compound  space group  case  theory  remark  result
ReRu4Ir3  P3m1  -1% biaxial strain in the (11-20) plane  MACE-MPA-0 (machine-learned potential)  -  total energy per atom referenced to zero strain 6.291 meV per atom; avg. in-plane stress (+ = tension) -7.215 GPa
AlBN2  #160  +0.5% biaxial strain in the (0001) plane  LDA  -  total energy per atom referenced to zero strain 0.713 meV per atom; avg. in-plane stress (+ = tension) 2.961 GPa
ordered Ge0.5Si2.5N4  #6  +1% biaxial strain in the (010) plane  PBEsol  -  total energy per atom referenced to zero strain 3.373 meV per atom; avg. in-plane stress (+ = tension) 5.153 GPa
ordered In0.8Ga0.2Bi  #160  +1.5% biaxial strain in the (0001) plane  PBE+D3(BJ)  -  total energy per atom referenced to zero strain 3.406 meV per atom; avg. in-plane stress (+ = tension) 0.907 GPa
Mo4Cr2NbHf  #123  +1% uniaxial strain along [001]  PBEsol  -  total energy per atom referenced to zero strain 1.343 meV per atom; tension-positive uniaxial stress 2.997 GPa
CrVO4  Cmmm  -3% uniaxial strain along [001], other dimensions held  SevenNet-l3i5 (machine-learned potential)  -  total energy per atom referenced to zero strain 10.87 meV per atom; tension-positive uniaxial stress -11.88 GPa
In5GaTe4Se2  -  sheet, +2% biaxial strain in its plane  PBEsol  -  total energy per atom referenced to zero strain 4.828 meV per atom; mean normal membrane stress (tension positive) 1.181 N/m
TiSnS4  Imma  -1% uniaxial strain along [001]  LDA  -  total energy per atom referenced to zero strain 0.307 meV per atom; tension-positive uniaxial stress -0.485 GPa
Pt3IrGe2Si2  #6  +1% biaxial strain in the (001) plane  PET-MAD-S 1.6 (machine-learned potential)  -  total energy per atom referenced to zero strain 2.627 meV per atom; avg. in-plane stress (+ = tension) 2.508 GPa
β-trigermanium tetranitride  #176  +1.5% biaxial strain in the (0001) plane  PBE  doubtful: it includes the strain energy of another functional's geometry  total energy per atom referenced to zero strain -7.401 meV per atom
Zr3GeO8  #121  +1.6% biaxial strain in the (001) plane, other dimensions held  PBE  -  total energy per atom referenced to zero strain 8.650 meV per atom; avg. in-plane stress (+ = tension) 7.923 GPa
ordered NbAs0.25P0.75  #8  +2% biaxial strain in the (001) plane  MACE-MPA-0 (machine-learned potential)  -  total energy per atom referenced to zero strain 12.38 meV per atom; avg. in-plane stress (+ = tension) 5.913 GPa
NiPtGe  #119  -1.5% biaxial strain in the (001) plane  SevenNet-l3i5 (machine-learned potential)  -  total energy per atom referenced to zero strain 1.043 meV per atom; avg. in-plane stress (+ = tension) -0.845 GPa
MgCd2HgTe4  Cm  -1.2% uniaxial strain along [001]  MACE-MPA-0 (machine-learned potential)  -  total energy per atom referenced to zero strain 0.571 meV per atom; tension-positive uniaxial stress -0.415 GPa
GeSi14C  #156  +1.6% uniaxial strain along [11-20]  GFN1-xTB (tight binding)  doubtful: the cells may differ in a second way, such as a distortion that only some of them made, so their differences needn't come from the stated change  total energy per atom referenced to zero strain 0.728 meV per atom; tension-positive uniaxial stress 1.448 GPa
Cu9NiPt2  #123  +2.4% shear strain between [001] and [100]  PET-OMAD-S (machine-learned potential)  -  total energy per atom referenced to zero strain 1.947 meV per atom; shear stress 2.176 GPa
ordered TaW0.5Mo0.5C2  #38  -3% biaxial strain in the (010) plane  PET-OMat-S (machine-learned potential)  -  total energy per atom referenced to zero strain 43.92 meV per atom; avg. in-plane stress (+ = tension) -22.23 GPa
BiInPBr  -  2D sheet, +1% biaxial strain in its plane  PBE  -  total energy per atom referenced to zero strain 1.148 meV per atom; mean normal membrane stress (tension positive) 0.535 N/m
HgCuSBr  #51  +2% biaxial strain in the (100) plane  PBE  -  total energy per atom referenced to zero strain 2.334 meV per atom; avg. in-plane stress (+ = tension) 0.773 GPa
caesium silver indium chloride double perovskite  #225  +1% uniaxial strain along [111]  MACE-MPA-0+D3(BJ) (machine-learned potential)  -  total energy per atom referenced to zero strain 0.252 meV per atom; tension-positive uniaxial stress 0.274 GPa
ordered Sc0.8In0.2N  #166  +1.6% biaxial strain in the (0001) plane  PBEsol  -  total energy per atom referenced to zero strain 8.358 meV per atom; avg. in-plane stress (+ = tension) 7.199 GPa
aurous bromide (AuBr)  -  2D sheet, +2% biaxial strain in its plane  r2SCAN  -  total energy per atom referenced to zero strain 1.791 meV per atom; mean normal membrane stress (tension positive) 0.329 N/m
Sn2TiS6  -  2D sheet, +2.25% biaxial strain in its plane  PET-OMAD-S (machine-learned potential)  -  total energy per atom referenced to zero strain 9.288 meV per atom; mean normal membrane stress (tension positive) 1.707 N/m
InAlSb2  I-42d  +1% biaxial strain in the (001) plane  PET-MAD-S 1.6+D3(BJ) (machine-learned potential)  -  total energy per atom referenced to zero strain 1.196 meV per atom; avg. in-plane stress (+ = tension) 0.606 GPa